Task: estimate the r²SCAN result for YPtAlGe [Cmcm].
Answer: longest distance from Ge to its first shell of neighbours 2.484 Å

Task: estimate the PBEsol result for Cu2Ag2EuBaGe4 [#21] (+1% [001] uniaxial strain).
Answer: longest distance from Ge to its first shell of neighbours 2.582 Å and mean transverse strain -0.315 %

Task: estimate the r²SCAN result for Pb3Ge5Se2Te6 [#8] (-1% [100] uniaxial strain).
Answer: longest distance from Ge to its first shell of neighbours 3.442 Å

Q: What does HSE06 give for InAuGeSe2S2 [#5] (+0.8% [100] uniaxial strain)?
A: The longest distance from Ge to its first shell of neighbours is 2.370 Å and the mean transverse strain is -0.163 %.

Task: estimate the r²SCAN result for SnGe3Te4 [#47] (pressurized to 2 GPa).
Answer: longest distance from Ge to its first shell of neighbours 3.019 Å and change in volume -3.486 %

Q: What does r²SCAN give for InGe2Te3 [#71] (biaxial ε_∥ = +3%, (001) plane)?
A: The longest distance from Ge to its first shell of neighbours is 3.095 Å and the strain normal to the (001) plane is -2.493 %.

Q: What does r²SCAN give for Si2GeC3 [#8] (biaxial ε_∥ = +1.6%, (100) plane)?
A: The longest distance from Ge to its first shell of neighbours is 1.990 Å and the strain normal to the (100) plane is -0.286 %.

Q: What does r²SCAN give for SnGe5 [#8] (pressurized to 2 GPa)?
A: The longest distance from Ge to its first shell of neighbours is 2.605 Å.

Task: estimate the r²SCAN result for Bi2GeO5 [#36] (biaxial ε_∥ = +1.5%, (001) plane).
Answer: longest distance from Ge to its first shell of neighbours 1.802 Å and strain normal to the (001) plane -0.640 %

Task: estimate the r²SCAN result for PtZrGe [#62] (biaxial ε_∥ = -0.5%, (001) plane).
Answer: longest distance from Ge to its first shell of neighbours 2.888 Å and strain normal to the (001) plane 0.382 %

Q: What does r²SCAN give for NiGe [#12] (biaxial ε_∥ = +1.5%, (001) plane)?
A: The longest distance from Ge to its first shell of neighbours is 2.528 Å and the strain normal to the (001) plane is -1.160 %.

Q: What does r²SCAN give for C54 TiGe2 [Fddd] (+1% uniaxial strain along [100])?
A: The longest distance from Ge to its first shell of neighbours is 2.937 Å and the mean transverse strain is -0.135 %.

Q: What does r²SCAN give for Cu2GeTe3 [#44]?
A: The longest distance from Ge to its first shell of neighbours is 2.711 Å.

Q: What does r²SCAN give for Ir2PtCoGe2Si6 [#6] (biaxial ε_∥ = -1%, (001) plane)?
A: The longest distance from Ge to its first shell of neighbours is 3.087 Å and the strain normal to the (001) plane is 1.502 %.

Task: estimate the r²SCAN result for NiPd2PtGe4 [#6] (+4.5% [001] uniaxial strain).
Answer: longest distance from Ge to its first shell of neighbours 2.860 Å and mean transverse strain -1.445 %

Q: What does r2SCAN+D3(BJ) give for PbIn4Ge3Te4 [#6] (biaxial ε_∥ = +0.75%, (001) plane)?
A: The longest distance from Ge to its first shell of neighbours is 2.753 Å and the strain normal to the (001) plane is -0.611 %.